Simulation summary

When CaZrNi$_{10}$ (No. 47) is calculated with r²SCAN, the net spin moment is 0.32 μ_B/atom.

We ran r²SCAN on LaNi6Ga4 (P-6m2) and found that its formation energy per atom is -0.40 eV/atom.

When AgCu2MnSe4 (I-42m) is calculated with r²SCAN, the magnetic polarization J is 0.13 T and the electron spin polarisation at ε$_F$ is 70 %.

We ran r²SCAN on Y$_3$Zn (No. 71) and found that its mean imaginary part of the interband dielectric function from 800 to 2500 nm is 33.

When Ba$_2$Ce$_3$S$_8$ (No. 12) is calculated with r2SCAN+rVV10, the formation energy per atom is -2.12 eV/atom.

We ran r²SCAN on Ir$_4$Zn$_5$ (No. 139) and found that its Im ε$_{inter}$ at ħω = 3 eV is 17 and its Im ε$_{inter}$ at ħω = 5 eV is 9.3.

When Cs2TlF5 (C2/m) is calculated with r2SCAN shifted to the HSE06 gap, the photon energy at which the direct absorption coefficient reaches 1 μm⁻¹ is 5.45 eV, the calculated optical absorption onset relative to E$_g$ is 0.41 eV, the photon energy at which the direct absorption coefficient reaches 10 μm⁻¹ is 5.87 eV, the direct optical absorption coefficient α at λ = 589 nm is 0.00 per μm and the ideal solar conversion efficiency of a 0.5 micron thick PV cell without phonon-assisted absorption is 0.0 %.

We ran r2SCAN+U on TbCrO$_4$ (No. 98) and found that its O quadrupolar coupling magnitude is 2.65 MHz and its position of the highest-frequency peak in the oxygen NQR spectrum is 0.707 MHz.

When ScPd$_5$Ag$_2$ (No. 139) is calculated with r²SCAN, the plasma energy is 4.11 eV, the r.m.s. Fermi speed is 5.07 ×10⁵ m/s, the product of resistivity and mean free path is 17.6 ×10⁻¹⁶ Ω m², the lowest Drude plasma frequency is 3.86 eV, the ħω_p (max) is 4.23 eV and the ρλ product along the best axis is 16.0 ×10⁻¹⁶ Ω m².

We ran HSE on Bi3Mn2O7 (P21) and found that its max abs(m) in Mn atomic spheres is 4.09 μ_B.

We ran HSE on Rb$_2$Hg$_3$Cl$_8$ (No. 12) and found that its calculated min. direct gap is 4.30 eV, its calculated energy gap including spin-orbit interaction is 4.14 eV and its calculated E$_g$^dir (with SOC) is 4.27 eV.

When Te$_3$Se (No. 123) is calculated with r2SCAN+rVV10, the formation energy per atom is 0.11 eV/atom.

We ran r²SCAN on TaNbInC (P-6m2) and found that its tantalum 5d occupation number per atom is 3.9, its E$_F$-referenced center of mass of the occupied Ta 5d partial DOS is -3.48 eV, its niobium 4d occupation number per atom is 4.1, its E$_F$-referenced center of mass of the occupied Nb 4d partial DOS is -3.19 eV, its indium 5s occupation number per atom is 1.1 and its E$_F$-referenced center of mass of the occupied In 5s partial DOS is -6.24 eV.

We ran r²SCAN on Sr$_2$ZnGa$_3$Ge$_4$ (No. 115) and found that its elastic tensor component C$_{11}$ is 89.5 GPa, its elastic tensor component C$_{12}$ is 64.6 GPa, its elastic tensor component C$_{13}$ is 31.7 GPa, its elastic tensor component C$_{33}$ is 114 GPa, its elastic tensor component C$_{44}$ is 40.4 GPa and its elastic tensor component C$_{66}$ is 19.1 GPa.

When Fe3Ni (P4/mmm) is calculated with r²SCAN, the local magnetic moment on Ni is 0.99 μ_B.

When AgTiS$_2$ (No. 166) is calculated with r²SCAN, the maximum ρλ over the transport axes is 20.5 ×10⁻¹⁶ Ω m².